DFT results

Ag substituting for Al at the coincidence interface of Al-terminated θ-CuAl2(001) with two sheets of graphene, one solute atom per 1.08 nm², matched at 3:20 surface cells, rotated by 15°, graphene strained by 3.5% and -0.4% by r2SCAN+rVV10 (remark: not checked against measurements; an idealized interface, with no sites tried inside the graphene) => E_seg,FS (substitutional site in bulk CuAl2, solute on the CuAl2 fracture surface, negative if favourable) -0.27 eV
Co on the Cu site at the CSL interface between Al-terminated θ-CuAl2(001) and O-terminated α-quartz SiO2(0001), 1 solute per 1.08 nm², 3:5 surface unit cell match, twist angle 15°, SiO2 strain 3.5% and -0.4% by DFT (r2SCAN) (remark: not checked against measurements; an idealized interface, with no sites tried inside the SiO2; the partner has distorted; the conductor would break within itself first; the fracture surfaces are metastable; the bare oxygen-rich face may have a lower form) => E_seg,FS (substitutional site in bulk CuAl2, solute on the CuAl2 fracture surface, negative if favourable) -0.18 eV